First-principles data

Formula, Method, Remark, Hole barrier from the first layer into the second [eV]
In0.125Al0.625Ga0.25N/In0.1875Al0.8125N on GaN(0001), HSE06 with spin–orbit coupling, this method failed a lab check: barrier for holes, 0.148
"InGaN (18.75% In)/AlGaN (50% Al) heterostructure, pseudomorphic on In0.1875Al0.8125N(0001)", HSE06 with spin–orbit coupling, this method failed a lab check: barrier for holes, 0.506
"InAlN (25% In)/AlGaN (31.25% Al) heterostructure, pseudomorphic on In0.0625Ga0.9375N(0001)", HSE06 with spin–orbit coupling, this method failed a lab check: barrier for holes, -0.124
"InGaN (18.75% In)/InAlN (18.75% In) heterostructure, pseudomorphic on GaN(0001)", HSE06 with spin–orbit coupling, this method failed a lab check: barrier for holes, 0.560
Al0.5625Ga0.4375N/In0.3125Al0.6875N on GaN(0001), HSE06 with spin–orbit coupling, this method failed a lab check: barrier for holes, -0.130
"CdSSe (56.25% Se)/Cd0.125Mg0.875S0.25Te0.75 heterostructure, pseudomorphic on GaSb(001)", HSE06 with spin–orbit coupling, the hole barrier from the first layer into the second missed its lab check, -0.316
"InAlN (18.75% In)/AlGaN (6.25% Al) heterostructure, pseudomorphic on ZnO(0001)", HSE06 with spin–orbit coupling, this method failed a lab check: barrier for holes, -0.328
"AlGaN (6.25% Al)/In0.125Al0.375Ga0.5N heterostructure, pseudomorphic on GaN(0001)", HSE06 with spin–orbit coupling, this method failed a lab check: barrier for holes, 0.123
"In0.25Al0.625Ga0.125N/InGaN (6.25% In) heterostructure, pseudomorphic on GaN(0001)", HSE06 with spin–orbit coupling, this method failed a lab check: barrier for holes, -0.313
ZnS0.6875Se0.3125/Cd0.3125Mg0.6875S0.4375Se0.5625 on GaAs(001), HSE06 with spin–orbit coupling, the hole barrier from the first layer into the second missed its lab check, 0.407
"SiSn (9.375% Sn)/SiGe (37.5% Ge) heterostructure, pseudomorphic on Si(001)", HSE06 with spin–orbit coupling, the electron barrier from the first layer into the second missed its lab check, -0.062
In0.375Al0.625N/In0.25Al0.75N on ZnO(0001), HSE06 with spin–orbit coupling, this method failed a lab check: barrier for holes, 0.181